Calculated properties

Ta3WO8 (space group C2/m); MACE-MPA-0 (machine-learned potential) (remark: doubtful: it relaxed to a cell whose proportions differ from the given one's by over 8%); Hill shear modulus 49.94 GPa; polycrystalline Young's modulus (Hill) 138.5 GPa; largest normal-mode wavenumber at the simulation cell's Brillouin-zone center 617.6 cm-1; Poisson's ratio (Voigt–Reuss–Hill average) 0.387; longitudinal sound velocity v$_{l}$ (polycrystalline) 5.278 km s⁻¹; speed of sound (shear waves, polycrystal) 2.270 km s⁻¹
HfTi$_{3}$N$_{2}$(010) surface (space group Amm2, no. 38), 10.4 Å thick film; DFT (PBEsol); electron work function 3.65 eV
HfNbZr$_{2}$O$_{8}$ (space group Fmm2, no. 42), neutral H in an interstitial position, 24-site supercell, all Δμ = 0 relative to the elemental phases; DFT (PBE) (remark: doubtful: it includes the strain energy of another functional's geometry); formation enthalpy 0.82 eV
AuGaAl (space group P4mm, no. 99); DFT (PBEsol); lowest zone-center optical phonon frequency (negative if imaginary) 55.33 cm-1
CrMnSe2 (space group P-3m1); DFT (PBE) (remark: not the ground state); lowest zone-center optical phonon frequency (negative if imaginary) 137.8 cm-1
zinc silicon nitride(11-20) surface (space group R3m, no. 160), 9.2 Å thick film; DFT (PBE); ionization potential 5.38 eV
Ga$_{3}$Al$_{2}$PAs$_{4}$ (space group Cm, no. 8); DFT (PBEsol); mean atomic volume 22.6 Å3/atom
ilmenite lithium niobate(0001) surface, 4.7 Å thick film; DFT (PBEsol); ionization potential 6.66 eV
In$_{4}$TeSe$_{2}$S, two-dimensional crystal; r2SCAN meta-GGA (remark: doubtful); ionization potential 6.17 eV
B19 WIr(100) surface, 13.3 Å thick film; DFT (PBEsol); surface energy γ 3.02 J/m^2
FeWCoNi (space group Cmme, no. 67); EAM (force field) (remark: doubtful: it relaxed to a cell whose proportions differ from the given one's by over 8%); mean atomic volume 12.6 Å3/atom
Si$_{7}$C (space group P-43m, no. 215), neutral C-on-Si antisite (next to 1 C), supercell size: 32 atoms; DFT (PBE); mean outward relaxation of the nearest neighbours around the defect -0.322 angstrom; greatest distance moved by any host atom 0.322 angstrom
CoICl, two-dimensional crystal; DFT (PBEsol); net magnetic moment μ 0.55 Bohr magnetons per atom
HfZr2W3N6 (space group P3); DFT (PBE); mean atomic volume 11.8 Å3/atom
indium nitride(110) surface (space group F-43m, no. 216), 5.3 Å thick film; DFT (PBE); ionization potential 5.14 eV
HfZr$_{3}$N$_{4}$ (space group Pm-3m, no. 221); r2SCAN meta-GGA; density of states within about 0.4 eV of the Fermi energy 0.319 states/eV per atom; formation energy referenced to the Fm-3m phases of HfN and ZrN 3.314 meV atom⁻¹